First-principles data

We ran PBEsol on intermetallic Fe5Co4Al in P4/mmm, #123 (compare: mixture) and found that its volume V from the PBE functional revised for solids (PBEsol) is 11.10 Å3/atom, its PBEsol formation enthalpy ΔHf at 0 K is -0.079 eV/atom and its PBEsol max. site moment is 2.72 μB.